| Compound | Space group | Method | Sommerfeld constant γ [mJ/(mol K²)] |
|---|---|---|---|
| Ti2HgC | P63/mmc | PBEsol with the coupling to phonons | 5.14 |
| LiCuAl2 | Fm-3m, cubic | PBEsol with the coupling to phonons | 2.55 |
| La3NiPt4 | P-6, hexagonal | PBEsol with the coupling to phonons | 10.39 |
| CaLaAl2Si2 | P-6m2 | PBEsol with the coupling to phonons | 11.90 |
| Cu2SeS | P3m1, trigonal | PBEsol with the coupling to phonons | 10.91 |
| La3Th | P4/mmm | PBEsol with the coupling to phonons | 47.19 |
| ThRhSi3 | I4mm, tetragonal | PBEsol with the coupling to phonons | 5.62 |
| Ti2MoHg | Fm-3m, cubic | PBEsol with the coupling to phonons | 10.92 |
| Ca2AlGe2 | P4/mbm, tetragonal | PBEsol with the coupling to phonons | 10.04 |
| PaN2 | Fm-3m, cubic | PBEsol with the coupling to phonons | 10.47 |
| PdSbAs | P2_13, cubic | PBEsol with the coupling to phonons | 2.63 |
| L12 NbZn3 | - | PBEsol with the coupling to phonons | 3.67 |
| HfMoB2 | Amm2, orthorhombic | PBEsol with the coupling to phonons | 1.39 |
| LuYRh2 | Fm-3m, cubic | PBEsol with the coupling to phonons | 4.42 |
| TaNb2MoCo2 | Fmm2 | PBEsol with the coupling to phonons | 18.04 |
| Mg3Pt2Be3 | R-3m | PBEsol with the coupling to phonons | 12.96 |
| AcTc4Ga2 | Cmmm, orthorhombic | PBEsol with the coupling to phonons | 26.62 |
| SrRh3Ga2 | P6/mmm | PBEsol with the coupling to phonons | 11.72 |
| cubic SnP | - | PBEsol with the coupling to phonons | 2.14 |
| Li2RhSn | F-43m | PBEsol with the coupling to phonons | 5.94 |
| KRh2P2 | I4/mmm, tetragonal | PBEsol with the coupling to phonons | 4.02 |
| KHg2In2 | I4/mmm | PBEsol with the coupling to phonons | 9.40 |
| RuPdAl2 | Fm-3m, cubic | PBEsol with the coupling to phonons | 4.16 |
| LiAgB2 | R3m, rhombohedral | PBEsol with the coupling to phonons | 3.85 |